- FeVTa2 in P4/mmm: r²SCAN (remark: doubtful) ΔHf -0.05 eV atom⁻¹
- Pd3Cu3Co2 in Pmmn, 2/2 SL: r²SCAN ΔHf 0.02 eV atom⁻¹
- PtPdGe in P63mc: GGA-PBEsol ΔHf -0.48 eV atom⁻¹
- TiZrSe2H2Br2 in R3m, 1/1 SL: DD-r2SCANH calculated energy band gap 2.08 eV
- InBiP2 in R3m: GGA-PBEsol ΔHf 0.11 eV atom⁻¹
- Ir3Co3Sc2B4 in P6/mmm, 1/1 SL: GGA-PBEsol magnetic moment per atom 0.05 Bohr magnetons per atom
- Cu2Nb in Fd-3m: HSE06 calculated energy band gap 0.00 eV
- cubic Laves phase Cr2Hf: PET-OMat-S (machine-learned potential) B0 185 GPa
- Cu5Mn in Amm2: r2SCAN+rVV10 (remark: not the ground state) density of states N(E) averaged over approximately EF ± 0.4 eV 0.389 states/eV per atom, spin polarization ratio near the Fermi energy -22.59 %, maximum site-projected spin moment 3.959 Bohr magnetons
- Ni3PtFeMn in Pmmm, 1/1 SL: PBEsol+DMFT largest persistent d-electron local moment in the paramagnet 3.364 Bohr magnetons, largest instantaneous d-electron local moment 3.563 Bohr magnetons
- SiTe2 in Pa-3: BEEF-vdW density of states N(E) averaged over approximately EF ± 0.4 eV 0.644 states/eV per atom
- InAu in Pnma: HSE12s+SOC density of states N(E) averaged over approximately EF ± 0.4 eV 0.267 states/eV per atom
- Al2SbAs in Cmmm, 1/1 SL: r2SCAN+D4 calculated energy band gap 1.31 eV
- Zn2SiGeP2Sb2 in P1, 1/1 SL: MACE-MPA-0 (machine-learned potential) B0 64 GPa
- CuCo2Ti in P4/mmm: LDA volume per atom 11.0 Å³ per atom
- GaAlCo4Nb2 in P4/nmm, 2/2 SL: MACE-MPA-0 (machine-learned potential) volume per atom 13.0 Å³ per atom
- NbHfCS in P-6m2: mBEEF density of states N(E) averaged over approximately EF ± 0.4 eV 0.316 states/eV per atom
- Hf2Ge in I4/mcm: GGA-PBEsol ΔHf -0.72 eV atom⁻¹
- Al10WMo in P312, 1/1 SL: mBEEF density of states N(E) averaged over approximately EF ± 0.4 eV 0.179 states/eV per atom
- SnMgSi2O6, two-dimensional structure: HSE12 calculated energy band gap 4.75 eV
- MnCuNaTeSe in P3m1, 2/2 SL: r²SCAN ΔHf -0.71 eV atom⁻¹
- B2 AlPt in Pm-3m: r²SCAN ΔHf -1.00 eV atom⁻¹ [expt.: AlPt (P213): formation enthalpy = -1.04 eV/atom (298 K)]
- InCu6Ag in P-6m2: r²SCAN (remark: doubtful: the k-mesh, or the interpolation on it, may be too coarse) density of states N(E) averaged over approximately EF ± 0.4 eV 0.242 states/eV per atom
- CoCr2 in Fd-3m: r²SCAN ΔHf 0.57 eV atom⁻¹
- TiHfY6O2 in P4/mmm, 1/1 SL: PBEsol+DMFT calculated energy band gap 0.00 eV
- Al3CuCo2 in Cmmm: SevenNet-0 (machine-learned potential) modulus of rigidity (Hill average) 43.95 GPa, Young's modulus E in the Hill approximation 120.8 GPa, frequency of the highest optical mode at Γ in the computed cell 313.5 cm-1, Voigt-Reuss-Hill Poisson ratio ν_VRH 0.374, longitudinal sound velocity vl (polycrystalline) 6.048 km/s, polycrystalline transverse sound velocity 2.716 km/s
- CaAsH in R3m: HSE06 electron effective mass m* 0.34 mₑ
- Pb2Pd2SeS in P21, 4/4 SL: r²SCAN mean nearest-neighbour (NN) distance of sulfur for a coordination number of 4 2.548 angstrom, mean nearest-neighbour (NN) distance of selenium for a coordination number of 4 2.628 angstrom
- Mn2WCrTi2 in P4mm, 1/1 SL: GGA-PBEsol ΔHf -0.16 eV atom⁻¹
- InAlGa2PAs3 in Pm, 1/1 SL: TASK (remark: doubtful) hole effective mass (harmonic mean over directions) 0.233 mₑ
- Ti4GeBCP in P-6m2, 2 + 2 superlattice: r²SCAN density of states N(E) averaged over approximately EF ± 0.4 eV 0.424 states/eV per atom
- Ni2Pt4CoMnFe4 in P4mm, 1/1 SL: HSE06 maximum site-projected spin moment 4.057 Bohr magnetons